Calculated properties

At the ωB97M-V//ωB97X-D3(BJ) level, the gas-phase ion-pair formation e⁻ + SiMe2(NEtMe) → SiMe2⁻ + NEtMe⁺ (rearranged) + e⁻ (remark: not checked against measurements) shows a thermochemical onset at 0 K of 7.61 eV.
According to r2SCAN ΔSCF on r2SCAN+rVV10 geometries, a C atom (bonded to 3 H and Si; one of 2 alike) of intact adsorbed SiMe2(NMe2)2 on (111)-oriented CoSi$_{2}$ with a bare surface ending in the atomic planes Si, Co, Si (adsorbed at an areal density of 0.91/nm²) (remark: not checked against measurements) has an initial-state part of the C 1s shift (relative to C bonded to 3 H and Si in gaseous SiMe2(NMe2)2, after adding the adsorbate-free surface's work function) of 2.48 eV.
According to optB88-vdW on rev-vdW-DF2 geometries, an ordered monolayer of the thiol C10H5F17S (R-SH → RS* + H*, R = 1H,1H,2H,2H-perfluorodecyl, H* on a surface anion) on bare wurtzite ZnO(10-10) (2.98 × 10¹⁴ molecules/cm², 1 per cell) (remark: not checked against measurements) has a ΔE$_{rxn}$ per molecule (vs uncoated surface + gas, negative if favourable) of -3.10 eV.
At the r2SCAN level, the Rh(fcc)/Mo(bcc, 7 ML)/Rh(fcc) stack in the (111)/(110)/(111) orientation (lowest layer named first, shared in-plane supercell holding 6:5:6 surface cells, peak strain 3%, angle between close-packed rows across the lower interface 19°, across the upper 19°, metal on the two sides in twinned orientations) (remark: an idealized interface) shows an interfacial separation between Mo and the underlying Rh of 2.24 angstrom and a min. interfacial d(Rh-Mo) (bottom Rh to Mo layer) of 2.42 angstrom.
According to ωB97M-V//r2SCAN+rVV10, the reaction O-[C3H9Si]* + MoO2Br2 → O-MoO2Br* + [C3H9Si]Br at a full inhibitor layer of (dimethylamino)trimethylsilane (bound by SiMe3(NMe2) + H* → SiC3H9* + C2H7N; 2.7 per nm²), less one molecule per cell, on amorphous Al2O3 with 7.2 OH per nm² (1.11 nm² cell) (remark: not checked against measurements; one patch of a glass that a learned potential made; the slab has a lower form) has a ΔE$_{TS}$ (vs. separated reactants) of 0.05 eV, an activation energy from the adsorbed state of 1.48 eV, a reaction energy from the separated reactants to the adsorbed products of -0.97 eV and a reaction energy including product desorption, relative to the separated reactants of -0.35 eV.
According to r2SCAN+rVV10//rev-vdW-DF2, the reaction CH3I* → CH3* + I* on Al/Co-terminated CoAl(110) (remark: not checked against measurements; the slab's lower magnetic state isn't used) has a reaction energy with each species adsorbed separately of -1.85 eV.
At the HSE06 + Boltzmann transport with a constant mean free path level, Y3Rh2Si3 (Cmcm) (r2SCAN structure, axes a < b < c) (remark: the same calculation in r2SCAN missed its lab check; the mean Hall coefficient's sign depends on the scattering that is assumed) shows a 295 K ordinary Hall coeff. (low field, B along a, − for electrons, + for holes) of -10.9 ×10⁻¹⁰ m³/C, a weak-field ordinary Hall coefficient at 295 K with the magnetic field along the b axis of -0.606 ×10⁻¹⁰ m³/C, an ordinary weak-field Hall coefficient at 295 K with the field along the c axis (negative for electron-like carriers) of -0.197 ×10⁻¹⁰ m³/C and a direction-averaged initial slope dρ_H/dB of the ordinary Hall resistivity at 295 K (negative if electron-like) of -3.90 ×10⁻¹⁰ m³/C.
At the DD-PBE0 level, a peroxide O-O dimer (self-trapped holes, defect charge +2) in amorphous In-Zn-O (1:1 In:Zn) (mean of sites at the valence band edge, Fermi level at the conduction band edge, with respect to the perfect film) (remark: a learned potential made the glass; not checked against measurements, and a related check on crystals missed) shows an E$_{f}$ (q = +2) of 2.90 eV.
According to harmonic transition-state theory on r2SCAN+rVV10//rev-vdW-DF2, the reaction BCl* → B* + Cl* on Ru(0001) (remark: the same calculation in rev-vdW-DF2 missed its lab check on barriers) has a log10 k$_{f}$(200 °C) in s⁻¹ of 6.6, a log10 k$_{f}$(300 °C) in s⁻¹ of 7.6, a log10 k$_{f}$(400 °C) in s⁻¹ of 8.3 and a log10(k$_{rev}$/s⁻¹) at 300 °C, per site at unit coverages of 3.6.
According to RPBE ΔSCF on r2SCAN+rVV10 geometries, a surface Mo atom (bonded to O and 10 Mo, and to C and Ru of the adsorbate; 1.2 Å below the adsorbate-free surface's top heavy atom; one of 2 alike) beside reacted tricarbonyl(2,3-dimethylbutadiene)ruthenium (split into C8H10O2Ru (on Mo and O) and CO (on Mo)) on Mo(110)-(2×1)-O (θ = 1/2, 3-fold hollow sites) (adsorbed at an areal density of 0.89/nm²) (remark: its lab check passed, but had no case like this; other products may be lower) has a Mo 3d5/2 core-level binding energy relative to E$_{F}$ (calibrated against one experimental peak) of 227.89 eV and a XPS chemical shift of Mo 3d5/2 from the substrate component of 0.00 eV.
According to r2SCAN, the C54 TiSi2(001) / 7.7 C atoms per nm² / bcc Mo(110) junction (stack given bottom-up, 4 surface cells matched to 11, strains of up to 2%, close-packed rows twisted 13° from one crystal to the next, shortest axis a, longest axis c) (remark: this method missed its lab check; an idealized interface; the parted faces rebuild; a lower structure may exist) has a lowest work of separation over all cuts of 2.97 J m-2.
At the HSE06+rVV10 on r2SCAN+rVV10 geometries level, Mn on free-standing pristine 1L h-BN under +4% biaxial strain (tensile) (remark: not checked against measurements; assumes that the spin changes freely) shows an E$_{b}$ for penetration through the sheet, from the landing site of 5.52 eV.
According to r2SCAN+rVV10//rev-vdW-DF2, CH$_{2}$NH$_{2}$* on Si-terminated C54-TiSi$_{2}$(111) (remark: the same calculation in rev-vdW-DF2 missed its lab check) has a formation energy taking CH$_{4}$(g), NH$_{3}$(g) and H$_{2}$(g) as reference states of 0.75 eV.
At the rev-vdW-DF2 level, the conversion of Ti(CH3C(CH2)CH3)I3* to TiI3* plus CH3C(CH2)CH3* on the Al3Ti(110) slab terminated by aluminum (remark: this method missed its lab check; the saddle has no imaginary mode on a rigid slab) shows an E$_{TS}$ − E$_{IS}$, with the adsorbed reactant as initial state of 0.28 eV.
According to r2SCAN + a Boltzmann size-effect model, CaF2-type NiSi$_{2}$ ((111)-oriented single crystal, current in the (111) plane at 90° to [10$\bar{1}$], completely diffuse boundary scattering at the surfaces) (remark: not checked against measurements; its bulk resistivity comes from a calculation that missed its lab check) has a 295 K resistivity of a 5 nm-thick film of 28.6 μΩ cm, a 295 K resistivity of a 10 nm-thick film of 20.2 μΩ cm and a 295 K resistivity of a 20 nm-thick film of 15.7 μΩ cm.
According to r2SCAN, a defect pair of a H interstitial and a H interstitial in BN (#216) (ground-state configuration in each charge state) (remark: the pair may not be bound; not checked against measurements) has a (2+/0) thermodynamic transition level above the valence band edge of 1.36 eV, a shift per unit pressure of the (+2/0) defect level measured from the valence band edge, E$_{T}$ − E$_{V}$ of -2 meV/GPa and a d[E$_{C}$ − ε(+2/0)]/dP of 6 meV/GPa.
At the r2SCAN level, an H atom (of a hydroxyl; nearest O at 0.978 and 1.93 Å; its O has Ga at 2.09 Å (which has 5 O), In at 2.22 Å (6 O), Ga at 2.30 Å (5 O)) at interstitial H (charge -1; as a hydroxyl; nearest metals Ga at 2.5 Å, In at 2.6 Å, Ga at 2.6 Å, In at 2.8 Å and Ga at 2.9 Å) in amorphous In-Ga-O with In:Ga = 1:2 (remark: such values missed their lab check, which had only other elements; a learned potential made the glass; metals trap two of the electrons, and in HSE06 such forms are almost never as stable as charge +1; includes a lasting rearrangement of the glass) shows a nuclear quadrupole coupling constant C_Q of ²H of 0.255 MHz and a quadrupole asymmetry parameter η of 0.07.
According to LAK on r2SCAN geometries, an O atom (bonded to 2 In and 2 Zn; 3.57 Å from the defect) at interstitial H (charge +1; as a hydroxyl; nearest metals In at 2.5 Å, In at 2.7 Å, In at 2.7 Å, Zn at 2.8 Å and Zn at 3.0 Å) in In-Ga-Zn oxide (amorphous, 5:1:6 metal atomic ratio) (remark: such values missed their lab check; a learned potential made the glass; the sign means little, as η is near 1) has a C_Q (e²qQ/h) of ¹⁷O of -2.52 MHz.
According to HSE06 on r2SCAN geometries, an O atom (bonded to 1 In, 1 Ga and 1 Zn; 2.70 Å from the defect) at interstitial H (charge -1; as H on metal; nearest metals Zn at 1.7 Å, Zn at 1.7 Å, Zn at 2.4 Å, Zn at 3.1 Å and In at 3.1 Å) in In-Ga-Zn oxide (amorphous, 1:3:2 metal atomic ratio) (remark: such values missed their lab check; a learned potential made the glass; usually not the lowest form at this charge) has a C_Q (e²qQ/h) of ¹⁷O of 4.44 MHz.
According to r2SCAN, an In atom (with a share of the trapped electrons; neighbours O at 2.12, 2.16, 2.18 and 2.57 Å; nearest metal Zn at 2.93 Å; 1.77 Å from the defect) at an O vacancy (charge 0; the missing O was bonded to 2 In and 2 Zn; nearest metals In at 1.8 Å, Zn at 2.0 Å, Zn at 2.1 Å, In at 2.4 Å and Zn at 3.2 Å) in In-Ga-Zn oxide (amorphous, 3:1:1 metal atomic ratio) (remark: not checked against measurements; a learned potential made the glass; with the core hole its sign may differ) has an initial-state In 1s core-level binding energy shift relative to the In average in the defect-free film of 0.20 eV and an In 1s BE shift (initial state only, same atom, defective minus pristine) of 0.23 eV.
According to a collision-limit estimate on CCSD(T)//PBE0-D3(BJ), the gas-phase reaction CuCp(thf) → CuCp + THF (thf: tetrahydrofuran) (remark: not checked against measurements) has an upper-limit estimate of log10(k$_{∞}$ / s⁻¹) at T = 200 °C of 4.7, an upper-limit estimate of log10(k$_{∞}$ / s⁻¹) at T = 300 °C of 7.0 and an upper-limit estimate of log10(k$_{∞}$ / s⁻¹) at T = 400 °C of 8.7.
At the LAK on r2SCAN geometries level, an H atom (neighbours Ga at 1.68 Å (which has 4 O), In at 1.95 Å (4 O); nearest O at 2.31 and 2.46 Å) at an O vacancy holding one H (charge -1; as H on metal; the missing O was bonded to 2 In and 1 Ga; nearest metals In at 1.4 Å, In at 2.1 Å, Ga at 2.7 Å, Ga at 3.2 Å and Zn at 3.2 Å) in InGaZnO$_{4}$ (amorphous, low density, 5.53 g/cm³) (remark: such values missed their lab check, which had only other elements; a learned potential made the glass; it may ionize in a larger cell; metals trap two of the electrons, and in HSE06 such forms are almost never as stable as charge +1) shows a nuclear quadrupole coupling constant C_Q of ²H of 0.072 MHz and a quadrupole asymmetry parameter η of 0.21.
According to r2SCAN, a freestanding (111) thin film (t = 3.07 nm) of ScAl$_{3}$ (#221) (13-atomic-layer slab, ordered H adsorption on the top side at 3.5 × 10¹⁴ atoms/cm², conduction along [10$\bar{1}$] at 300 K, site-projected within atomic spheres) has a ballistic conductance fraction on the H adatoms of 0.1 %, a proportion of the total ballistic conductance G$_{bal}$ on the Al and Sc atoms of plane 1 from the top of 7.7 %, a proportion of the total ballistic conductance G$_{bal}$ on the Al and Sc atoms of plane 2 from the top of 7.7 %, a proportion of the total ballistic conductance G$_{bal}$ on the Al and Sc atoms of plane 3 from the top of 6.2 %, a proportion of the total ballistic conductance G$_{bal}$ on the Al and Sc atoms of plane 4 from the top of 7.1 % and a proportion of the total ballistic conductance G$_{bal}$ on the Al and Sc atoms of plane 5 from the top of 8.4 %.
According to transition-state theory on r2SCAN+rVV10, the reaction phenol → OPh* + H* (by O-H scission) on clean copper (111) surface (lateral cell area 0.88 nm², under 10 Pa of gas) (remark: this method missed its lab check on sticking probabilities; assumes that the H is carried off) has a log10 of the net turnover frequency in s⁻¹ at 150 °C, neglecting competing reactions of 4.0, a log10 of the net turnover frequency in s⁻¹ at 250 °C, neglecting competing reactions of 3.3, a log10 of the net turnover frequency in s⁻¹ at 350 °C, neglecting competing reactions of 2.8 and a log10 of the net turnover frequency in s⁻¹ at 450 °C, neglecting competing reactions of 2.4.